At the r²SCAN+rVV10 level, atomic N adsorbed on bare bixbyite In2O3(111) (coverage 0.56 per nm²) (remark: the gap nearly closes, so it's sensitive to the cell and method; a bond of the surface opens) shows a shortest N(adsorbate)-In(surface) bond length of 2.44 angstrom and a shortest N(adsorbate)-O(surface) bond length of 1.25 angstrom.